Computed values

compound & symmetry & case & measured & functional & remark & result \\
\hline
La2MgTiO6 & P21/c & - & - & DFT (r2SCAN) & - & bulk modulus K 158 GPa \\
Y3Sb5O12 & I-43m & - & - & DFT (r2SCAN) & - & E$_{form}$ -2.41 eV atom⁻¹ \\
As$_{2}$CaSi & #33 & - & - & DFT (r2SCAN) & - & static dielectric constant κ 14.4 \\
BeMgSb$_{4}$ & #22 & - & - & r2SCAN+rVV10 & - & V/N 26.8 A^3/atom \\
Be$_{2}$GeO$_{4}$ & #14 & - & - & DFT (r2SCAN) & - & bulk modulus K 119 GPa \\
Be$_{2}$HgTe$_{3}$ & #43 & temperature: 900, bands: hse06, carriers: holes, doping: 19 & - & strained cells' levels (r2SCAN, without spin-orbit coupling) & - & deformation potential E$_{def}$ of the valence band 2.0 eV \\
diarsenic pentaselenide & #43 & - & - & hybrid DFT (HSE06) & - & theoretical direct band gap 2.46 eV \\
CsI$_{2}$In & #62 & - & - & r2SCAN+rVV10 & - & bulk modulus K 12 GPa \\
Ba$_{9}$La$_{2}$O$_{36}$Ti$_{12}$(401) slab & #8 & - & - & DFT (r2SCAN) & - & specific surface energy 1.10 J/m^2 \\
N$_{5}$TaTi$_{4}$ & #194 & - & - & DFT (r2SCAN) & - & magnetization M 0.00 Bohr magnetons per atom \\
Pt$_{3}$Se$_{4}$ & #166 & - & - & optB86b-vdW & - & E$_{form}$ -0.33 eV atom⁻¹ \\
BNi$_{6}$Si$_{2}$ & #189 & - & - & DFT (r2SCAN) & - & crystallographic density D$_{x}$ 7.73 g/cm^3; crystal binding energy relative to isolated atoms 5.29 eV atom⁻¹; density of states at the Fermi level 0.414 per eV per atom \\
Al$_{2}$As$_{2}$MoS$_{2}$ & #160 & - & - & hybrid DFT (HSE06) & - & theoretical direct band gap 1.29 eV \\
Ag$_{2}$Li$_{3}$NaSb$_{2}$ & #115 & - & - & r2SCAN+rVV10 & - & bulk modulus K 50 GPa \\
AgBiSnSe3 & P3m1 & - & - & r2SCAN+rVV10 & - & bulk modulus K 56 GPa \\
sodium aluminum hexafluoride & #146 & - & Na3AlF6 (monoclinic, P21/c): density = 2.9 g/cm³ (293 K) & DFT (r2SCAN) & - & crystallographic density D$_{x}$ 2.93 g/cm^3; E$_{compound}$ − E$_{competing}$ phases 14 meV per atom; crystal binding energy relative to isolated atoms 4.60 eV atom⁻¹ \\
Ag$_{4}$Sn$_{3}$ & #166 & start: r²SCAN & - & G₀W₀@r2SCAN & - & τ$_{e}$ at 2 eV (G₀W₀) 14.7 fs; electron IMFP at 2 eV (G0W0) 19.0 nm; G0W0 hole lifetime at 2 eV 11.6 fs; hot-hole inelastic mean free path λ$_{h}$ at 2 eV from one-shot GW 11.6 nm; electron IMFP at 5 eV (G0W0) 3.8 nm \\
Ba3Sc2IrO9 & Immm & - & - & DFT (r2SCAN) & - & shear elastic modulus 88 GPa; Young's modulus 218 GPa \\
Ir$_{2}$SbSn & #26 & - & - & the Boltzmann equation for a metal (r2SCAN, scaled by Ziman's formula, with PBEsol's spin-orbit correction) & - & phonon-limited resistivity at 77 K from the Ziman formula (r2SCAN, including any spin-orbit correction) 4.03 μΩ·cm \\
B$_{5}$MoSc$_{2}$ & #63 & - & - & DFT (r2SCAN) & - & E$_{form}$ -0.80 eV atom⁻¹ \\
Mg$_{5}$Sb$_{4}$Zn & #6 & - & - & AMSET without the carriers' screening of phonons (r2SCAN's bands fitted to HSE06's, with spin-orbit coupling) & - & POP share of the total electron scattering rate at room temperature (pure crystal) 94 %; thermoelectric power factor (PF) anisotropy ratio, best/worst axis, with electron doping optimised for the best axis (AMSET, T = 300 K) 1.9; peak n-type thermoelectric power factor S²σ at room temperature along the most favorable axis, from AMSET 13.9 μW/(cm K²); electrical conductivity at an electron concentration of 10¹⁹ cm⁻³ and 300 K (AMSET) 189 S/cm; electron drift mobility μ computed using AMSET at a carrier density of 10¹⁹ cm⁻³ and 300 K 118 cm2/V·s \\
GePt$_{6}$Y$_{2}$ & #12 & - & - & the Boltzmann equation for a metal (r2SCAN, scaled by Ziman's formula, with PBEsol's spin-orbit correction) & - & phonon-limited resistivity at 77 K from the Ziman formula (r2SCAN, including any spin-orbit correction) 6.10 μΩ·cm \\
N$_{2}$Na$_{2}$Nb & #166 & - & - & r2SCAN+rVV10 & - & V/N 15.2 A^3/atom \\
magnesium methanide & #136 & - & - & DFT (r2SCAN) & - & shear elastic modulus 59 GPa; Young's modulus 144 GPa \\
Ga4GeSb2Se & I-42m & - & - & r2SCAN+rVV10 & - & E$_{form}$ -0.24 eV atom⁻¹ \\
GaMg$_{2}$Pt(210) slab & #216 & - & - & DFT (r2SCAN) & perhaps lowered by a distortion & specific surface energy 0.75 J/m^2 \\
BrCsK$_{8}$(107) slab & #139 & - & - & r2SCAN+rVV10 & perhaps lowered by a distortion & specific surface energy 0.15 J/m^2 \\
K4ZnSeS2 & P21/c & (010) surface & - & DFT (r2SCAN) & perhaps lowered by a distortion & specific surface energy 0.21 J/m^2 \\
pyrite-type CdSe$_{2}$ & #205 & temperature: 300 & - & r2SCAN+rVV10 & - & lattice thermal conductivity along the c axis at room temperature (BTE, r2SCAN) 1.70 W/mK \\
C$_{8}$Cl$_{4}$Mo$_{2}$NO$_{2}$ & #38 & wavelength: 633, thickness: 10 & - & DFT-PBEsol & - & smallest principal plasma frequency ħω_p 0.11 eV; second-highest principal plasma energy divided by the highest 0.42; optical transmission window width above the lowest-energy plasmon 0.53 eV; reflectivity at 633 nm 37 %; −ε$_{1}$/ε$_{2}$ at 633 nm 0.00; lightness in CIE L*a*b* colour space 59 \\
Al$_{4}$GaP$_{5}$ & #36 & temperature: 300, grain: 20 & - & hybrid DFT (HSE06) & - & isotropic average of κ$_{l}$ at room temperature in the absence of isotopic disorder (HSE06 Boltzmann transport calculation) 40.89 W/mK; relative contribution of four-phonon processes to the scattering of heat-carrying modes at room temperature, from the Boltzmann transport equation with HSE06 6.2 %; cutoff MFP giving half of the total lattice thermal conductivity at room temperature by the BTE with the HSE06 hybrid functional 266.6 nm \\
Hg$_{2}$Se$_{6}$Ta$_{3}$ & #7 & - & - & r2SCAN+rVV10 & - & crystallographic density D$_{x}$ 9.08 g/cm^3; E$_{compound}$ − E$_{competing}$ phases 11 meV per atom; crystal binding energy relative to isolated atoms 4.64 eV atom⁻¹; density of states at the Fermi level 0.48 per eV per atom \\